Q: What does r2SCAN meta-GGA give for Cd4TeS3 [I-42m]?
A: The calculated density is 5.08 g/cm3, the energy relative to the most stable decomposition products is 25 meV atom⁻¹ and the cohesion energy is 2.64 eV/atom.

Task: estimate the r2SCAN meta-GGA result for Ti2V2C3 [No. 12].
Answer: magnetic moment 0.00 μB/atom

Task: estimate the r2SCAN meta-GGA result for KLaTe2 [R-3m].
Answer: calculated density 4.58 g/cm3, energy relative to the most stable decomposition products -110 meV atom⁻¹ and cohesion energy 4.10 eV/atom

Task: estimate the HSE06 hybrid DFT result for LuAG (Lu3Al5O12).
Answer: computed smallest direct band-gap energy Eg,dir 6.65 eV, computed band gap in the presence of spin-orbit coupling 6.62 eV, calculated density 6.70 g/cm3 and energy relative to the most stable decomposition products -27 meV atom⁻¹
Experiment gives Lu3Al5O12 (Ia-3d) an optical gap of 7.5 eV (garnet, Ce3+-activated phosphor host), a band gap of 7.0 eV (garnet) and a density of 6.7 g/cm³ (garnet).

Q: What does HSE06 (on a learned potential's structures, which DFT didn't relax again where its forces were small, with any size correction from that potential's own relaxations, and in HSE06's lattice) give for Y6WO12 [No. 148] (remark: here with no correction for the supercell's size)?
A: The HSE06 migration energy for three-dimensional vacancy-mediated O diffusion is 1.10 eV.

Q: What does a fit to the RPA's screening (on r2SCAN's bands) give for Bi2WO6 [No. 12]?
A: The range-separation parameter μ is 1.34 Å⁻¹.

Q: What does HSE06 hybrid DFT give for triclinic CaGe2O5?
A: The computed smallest direct band-gap energy Eg,dir is 4.59 eV and the computed band gap in the presence of spin-orbit coupling is 4.56 eV.

Q: What does HSE06 hybrid DFT give for thortveitite-type Sc2Si2O7 (remark: with a line 98% as strong at 422 cm⁻¹)?
A: The HSE06 Raman shift of the most intense line above 50 cm⁻¹ is 440 cm-1.

Task: estimate the r2SCAN+rVV10 result for the (0001) surface of MnAs2O6 [P-31m].
Answer: E_vac − E_VBM 4.88 eV

Q: What does r2SCAN meta-GGA give for Ga in an interstitial position (Ga_{i}) in Ti3Se [No. 63] (remark: with one Se atom pushed out of its site)?
A: The ΔV_rel(Ga_i) is 24.1 Å³.

Q: What does r2SCAN meta-GGA give for BaAlBO4 [No. 14]?
A: The shear modulus G is 31 GPa and the tensile modulus is 80 GPa.

Task: estimate the HSE06 hybrid DFT result for KAlSb4 [Pnma].
Answer: computed smallest direct band-gap energy Eg,dir 0.71 eV

Q: What does G₀W₀@r2SCAN give for Rb2ZnGeTe4 [No. 121] (start: r²SCAN)?
A: The minimum direct G0W0 band gap (r2SCAN starting point) is 2.08 eV and the ΔEg (direct minus fundamental, G0W0 from r²SCAN) is 0.29 eV.

Q: What does r2SCAN meta-GGA give for a neutral O monovacancy (v_{O}) in tetragonal LaVO4?
A: The total magnetic moment change ΔM upon vacancy formation is 0.00 μ_B.

Q: What does BEEF-vdW, on RPBE's structures give for the (100) surface plane of PdSiSe3 [No. 12] (slab: large)?
A: The E_ads(O) from BEEF-vdW is 0.42 eV, the adsorption energy ΔE_ads of CO calculated with the BEEF-vdW functional is -0.37 eV and the BEEF-vdW adsorption energy difference E_ads(O) − E_ads(CO) is 0.79 eV.

Task: estimate the r2SCAN meta-GGA result for LiSrBi [No. 62].
Answer: shear modulus G 25 GPa and tensile modulus 59 GPa